According to a calculation of effective masses (r2SCAN on HSE06's structure, without spin-orbit coupling), Mg6SbAsN2 (P4/mmm, #123) has a smallest principal effective mass of holes of 0.13 m0, a m_h* along the heaviest direction of 0.95 m0, a separation ΔE between the top valence band and the next lower band at the hole band edge of 0.13 eV, a minimum CB to CB+1 separation ΔE_min around the CBM of 0.00 eV, a minimum splitting between the top two valence bands near the VBM of 0.07 eV and a splitting between the spin-up and spin-down conduction band minima of 0.00 eV.
At the a calculation of effective masses (r2SCAN on HSE06's structure, without spin-orbit coupling) level, CaCdSn2O6 (R3) shows a smallest principal effective mass of holes of 1.82 m0, a m_h* along the heaviest direction of 7.34 m0, a separation ΔE between the top valence band and the next lower band at the hole band edge of 0.25 eV, a smallest r2SCAN-calculated vertical energy difference between the electron band and the next band near the CB edge of 4.12 eV and a minimum splitting between the top two valence bands near the VBM of 0.01 eV.
At the a calculation of effective masses (r2SCAN on HSE06's structure, without spin-orbit coupling) level, strontium zinc oxide (SrZn4O5) (Amm2, #38) shows a smallest principal effective mass of holes of 0.96 m0, a m_h* along the heaviest direction of 7.88 m0, a separation ΔE between the top valence band and the next lower band at the hole band edge of 0.10 eV, a minimum CB to CB+1 separation ΔE_min around the CBM of 3.11 eV and a minimum splitting between the top two valence bands near the VBM of 0.02 eV.
According to a calculation of effective masses (r2SCAN on HSE06+D3's structure, without spin-orbit coupling), Sb2S2BrCl (Pmn21, #31) has a smallest principal effective mass of holes of 0.52 m0, a m_h* along the heaviest direction of 1.17 m0, a separation ΔE between the top valence band and the next lower band at the hole band edge of 0.56 eV, a minimum CB to CB+1 separation ΔE_min around the CBM of 0.00 eV and a minimum splitting between the top two valence bands near the VBM of 0.34 eV.
According to a calculation of effective masses (r2SCAN on HSE06's structure, without spin-orbit coupling), γ-CuI (F-43m) has a smallest principal effective mass of holes of 0.90 m0, a m_h* along the heaviest direction of 0.90 m0, a separation ΔE between the top valence band and the next lower band at the hole band edge of 0.00 eV, a minimum CB to CB+1 separation ΔE_min around the CBM of 3.54 eV, a minimum splitting between the top two valence bands near the VBM of 0.00 eV and a larger of the average electron and hole effective masses in r2SCAN of 0.90 m0. Experimentally, it has a hole mass of 1.4 m_e (γ).
At the a calculation of effective masses (r2SCAN on HSE06's structure, without spin-orbit coupling) level, cubic PbHfO3 (Pm-3m) shows a smallest principal effective mass of holes of 1.40 m0, a m_h* along the heaviest direction of 1.40 m0, a separation ΔE between the top valence band and the next lower band at the hole band edge of 0.46 eV, a minimum CB to CB+1 separation ΔE_min around the CBM of 1.84 eV and a minimum splitting between the top two valence bands near the VBM of 0.00 eV.
At the a calculation of effective masses (r2SCAN on HSE06+D3's structure, without spin-orbit coupling) level, CuGe2P3 (Cmc21) shows a smallest principal effective mass of holes of 0.27 m0, a m_h* along the heaviest direction of 1.03 m0, a separation ΔE between the top valence band and the next lower band at the hole band edge of 0.07 eV, a minimum CB to CB+1 separation ΔE_min around the CBM of 0.00 eV, a minimum splitting between the top two valence bands near the VBM of 0.04 eV and a larger of the average electron and hole effective masses in r2SCAN of 0.50 m0. When CuGe2P3 (F-43m) is measured, the hole mass is 0.56 m_e (optical effective mass, p-type, Hall and infrared reflectivity).
According to a calculation of effective masses (r2SCAN on HSE06's structure, without spin-orbit coupling), Mg3SbN (Pm-3m) has a smallest principal effective mass of holes of 0.38 m0, a m_h* along the heaviest direction of 0.38 m0, a separation ΔE between the top valence band and the next lower band at the hole band edge of 0.00 eV, a minimum CB to CB+1 separation ΔE_min around the CBM of 1.57 eV, a minimum splitting between the top two valence bands near the VBM of 0.00 eV and a splitting between the spin-up and spin-down conduction band minima of 0.00 eV.